Q: What does HSE06 hybrid DFT give for Ru substituting for Cu in CuPN2 [I-42d] (10% Ru)?
A: The calculated energy gap between occupied and unoccupied states is 1.184 eV, the total spin magnetic moment of the cell is 1 μ_B and the maximum local spin moment is 0.737 μ_B.

Task: estimate the rMS-RPBEl result for Pb at the Ta position (site 2 of 2) in 6R-tantalum diselenide (1 in 8).
Answer: near-Fermi-level density of states (DOS, window half-width ≈ 0.4 eV) 0.508 states/eV per atom

Task: estimate the r2SCAN meta-GGA result for a (10-10)-oriented surface of TiCu2Al [#194] (10.6 Å film).
Answer: surface energy σ 2.41 J/m2

Task: estimate the r2SCAN meta-GGA result for a neutral Rh-on-Zn antisite defect (site 2 of 2) in Rh4CuZn3 [#139] (32-atom cell).
Answer: mean outward NN displacement Δr around the defect 0.035 Å and largest displacement of a host atom 0.079 Å

Q: What does r2SCAN meta-GGA give for vanadium at the Hf position in HfPtZn [#189] (16.7% V)?
A: The lattice parameter a is 7.217 Å, the c-axis lattice parameter is 3.329 Å, the average bond length at the dopant site (11 nearest neighbors) is 2.861 Å and the volume change per atom is -2.051 %.

Task: estimate the HISS result for MnCr2O8 [#147].
Answer: directional harmonic mean hole mass ⟨1/mh*⟩⁻¹ 4.322 mₑ and maximum local spin moment 2.711 μ_B

Q: What does HSE06 hybrid DFT give for a film with its surfaces parallel to the (10-10) planes of HfAgZn (about 13 Å thick (on the ordered crystal's own axes), with Au for the outermost Ag)?
A: The work function is 4.15 eV.

Q: What does PET-MAD-S 1.6+D3(BJ) (machine-learned potential) give for a neutral S self-interstitial in Cd6S5Se [#146] (24-atom cell, from the pure elements)?
A: The defect formation enthalpy ΔHf is 1.22 eV.

Task: estimate the HSE06 hybrid DFT result for molybdenum monoboride [#62].
Answer: Debye temperature derived from elastic moduli 637.1 K
As measured, MoB (phase not stated) has a Debye temperature of 553 K (calorimetric, low-temperature specific heat).

Q: What does DFT (PBEsol) give for a neutral Ti monovacancy in TiTa3Nb2C3 [#156] (36-atom cell)?
A: The near-Fermi-level density of states (DOS, window half-width ≈ 0.4 eV) is 0.515 states/eV per atom.

Task: estimate the HSE06 hybrid DFT result for a (11-20)-oriented surface of YAu2In [#194] (9.4 Å film).
Answer: work function 4.07 eV

Task: estimate the MACE-MPA-0 (machine-learned potential) result for In5P4Sb [#119].
Answer: bulk modulus K 60 GPa

Task: estimate the r²SCAN+rVV10 result for a (010)-oriented surface of sodium nickelate [#59] (11.3 Å film).
Answer: surface energy σ 0.42 J/m2

Task: estimate the HSE06 hybrid DFT result for a (010)-oriented surface of Y2Hf2N3 [#12] (5.0 Å film).
Answer: work function 2.97 eV

Task: estimate the DFT-LDA result for the (110) surface of Sc5SiS4 [I4/m] (5.8 Å film).
Answer: work function 3.14 eV

Q: What does TASK give for NbNi7 [P-6m2] (remark: doubtful: the average over energy may be far from the value at the Fermi level itself, and can even change the other way)?
A: The near-Fermi-level density of states (DOS, window half-width ≈ 0.4 eV) is 1.312 states/eV per atom.

Q: What does DFT (PBEsol) give for Zr6Ni2LiCu3Al6 [#174]?
A: The near-Fermi-level density of states (DOS, window half-width ≈ 0.4 eV) is 0.602 states/eV per atom and the mixing enthalpy with respect to P-62m Zr3NiCu2Al3 and P-62m Zr3NiLi2Al3 is 2.480 meV per atom.

Q: What does BLYP+D3 give for BiSb5Se9 [#157]?
A: The directional harmonic mean hole mass ⟨1/mh*⟩⁻¹ is 0.746 mₑ.

Task: estimate the HSE06 hybrid DFT result for Te at the Ga position in chalcopyrite silver gallium diselenide (10% Te).
Answer: lattice parameter a 6.023 Å, c-axis lattice parameter 11.30 Å, average bond length at the dopant site (4 nearest neighbors) 2.801 Å and volume change per atom 1.980 %

Task: estimate the TASK result for Zn at the Na position in NaBeAs [#194] (1 in 8).
Answer: calculated largest eigenvalue gap in the neighborhood of the Fermi level 0.348 eV and calculated energy gap between occupied and unoccupied states 0.000 eV

Q: What does r²SCAN0 give for Bi at the Ta position in γ-Ba4Ta2O9 [#176] (1 in 4)?
A: The calculated largest eigenvalue gap in the neighborhood of the Fermi level is 5.048 eV and the calculated energy gap between occupied and unoccupied states is 5.048 eV.

Q: What does CHGNet 0.3.0 (machine-learned potential) give for ScTa5Nb10C8 [#6] (close pair)?
A: The pair interaction energy (negative = attractive) is 0.156 eV.

Q: What does HSEsol give for a (110)-oriented surface of GaAlSb2 [#29] (10.6 Å film)?
A: The calculated energy band gap is 0.53 eV.

Q: What does PET-OMat-S (machine-learned potential) give for Si at the Ga position (5-fold site) in TbGa6 [#125] (1 in 24)?
A: The substitution energy E_sub is 0.37 eV.

Q: What does r²SCAN+rVV10 give for Sn at the Pd position in Pd2In3 [#164] (1 in 12) (remark: doubtful)?
A: The substitution energy E_sub is 2.28 eV.

Task: estimate the TASK result for the (110) surface of AgBO2 [I-42d] (8.2 Å film).
Answer: EA 2.93 eV

Task: estimate the HLE16 result for AgCuAl2S4 [I-42m].
Answer: directional harmonic mean hole mass ⟨1/mh*⟩⁻¹ 0.980 mₑ

Q: What does TASK give for a neutral As monovacancy in In4P3As [#24] (32-atom cell) (remark: doubtful: the moment doesn't fit the electron count, so bands are partly filled on this k-mesh)?
A: The calculated energy gap between occupied and unoccupied states is 0.000 eV.

Task: estimate the r²SCAN+SOC result for the (110) surface of Nb5Te4 [I4/m] (14.5 Å film) (remark: doubtful: it includes the strain energy of another functional's geometry).
Answer: surface energy σ 0.36 J/m2

Q: What does HSEsol give for Pd4Al7Co [#227] (far pair) (remark: doubtful: it includes the strain energy of another functional's geometry)?
A: The pair interaction energy (negative = attractive) is -0.225 eV.

Q: What does r²SCAN+D3(BJ)-ATM give for the (100) surface of Ba2OHI [C2/m] (6.1 Å film)?
A: The EA is 1.65 eV.

Task: estimate the r²SCAN+SOC result for Ru5Pt [#187] (remark: doubtful: it includes the strain energy of another functional's geometry).
Answer: formation energy from the elements 0.01 eV per atom